Computed values

r2SCAN run on tetragonal (P42/nmc) Hf₀.₅Zr₀.₅O₂:Sc,F with Sc at a cation-site fraction of 6.25% and F at an anion-site fraction of 3.12%, fully relaxed Hf₁₅Zr₁₅Sc₂O₆₂F₂ supercell, one special quasi-random structure (remark: not checked against measurements; the cell is held, and may deform if free) finished: tr(ε∞)/3 = 4.81
r2SCAN+rVV10 run on polar orthorhombic (Pca2_1) Hf₀.₅Zr₀.₅O₂, La on 12.5% of cation sites, Ge on 6.25% of cation sites, compensating O vacancies on 3.12% of O sites, fully relaxed Hf₁₃Zr₁₃La₄Ge₂O₆₂ supercell, one special quasi-random structure (remark: not checked against measurements) finished: tr(ε∞)/3 = 4.74
r2SCAN run on t-Hf₀.₅Zr₀.₅O₂:Sb (P42/nmc) with 6.25% Sb on the cation sublattice and 1.56% charge-compensating V_O on the O sublattice, fully relaxed Hf₁₅Zr₁₅Sb₂O₆₃ supercell, one special quasi-random structure (remark: not checked against measurements; the tetragonal cell is distorted, and is tetragonal only on average) finished: tr(ε∞)/3 = 4.97
r2SCAN+rVV10 run on silicon and tin co-doped tetragonal-phase ZrO₂ (P42/nmc), at 6.25% and 6.25% of cation sites, respectively, fully relaxed Zr₂₈Si₂Sn₂O₆₄ supercell, one special quasi-random structure (remark: not checked against measurements; the tetragonal cell is distorted, and is tetragonal only on average; the cell is held, and may deform if free) finished: tr(ε∞)/3 = 4.91